First-principles data

Compound & Symmetry & System & Functional & Remark & Result \\
\hline
Sc2GeTe4 & No. 166 & - & HSE & - & calculated E_gap 1.07 eV \\
Sc3CuSi2 & Pnma & (001) surface & r²SCAN & - & γ_surf 1.51 J m-2 \\
NbW8 (10-10) surface & No. 148 & - & r²SCAN & - & γ_surf 3.43 J m-2 \\
ZrSi2-type HfGe2 & - & - & r²SCAN & - & bulk elastic modulus 121 GPa \\
X2-Y2SiO5 & C2/c & N on O's site & the study of a defect (r2SCAN, against HSE06's band edges) & - & energy of formation of the defect with the Fermi energy at the gap centre, in the growth limit that favours it 1.60 eV \\
CdZn4O5 & I-4m2 & - & r²SCAN & - & formation energy -1.52 eV per atom \\
Hf15TcO32 (10-1) surface & No. 8 & - & r²SCAN & may be polar & γ_surf 1.40 J m-2 \\
MgCl6 & No. 12 & - & r2SCAN+rVV10 & - & crystallographic density Dx 2.29 g/cm³; energy above the convex hull of competing phases 26 meV/atom; cohesive energy 2.43 eV per atom \\
Hg8Zn3TiTe12 (10-1) surface & No. 1 & - & r2SCAN+rVV10 & - & γ_surf 0.35 J m-2 \\
BaMn2V2O8 & I41/acd & - & r2SCAN+U & - & calculated minimum direct band gap 2.53 eV; calculated band-gap energy (incl. SOC) 2.49 eV \\
AgMgF3 & No. 167 & - & r2SCAN+rVV10 & - & formation energy -2.82 eV per atom \\
CsNaSi2O5 & Pna21 & - & r²SCAN & - & formation energy -2.74 eV per atom \\
SrAg2Au (211) surface & No. 139 & - & GGA-PBEsol & perhaps lowered by a distortion & γ_surf 0.48 J m-2 \\
Ni2Te (0001) surface & No. 164 & without spin polarization & LDA & - & work function 4.28 eV \\
TiSe5 & No. 63 & - & vdW-DF3-opt2 & - & magnetic moment per atom 0.00 Bohr magnetons per atom \\
Sr2SiS4 & P21/m & - & r2SCAN+rVV10 & - & smallest splitting between the lowest and next conduction bands near the conduction band minimum 0.37 eV; lightest principal electron mass 0.54 mₑ; m*e along the heaviest axis 1.69 mₑ; absolute CBM offset between spin channels 0.00 eV; interband spacing to the next-higher band at the electron band edge 0.46 eV; minimum splitting between the top two valence bands near the VBM 0.06 eV \\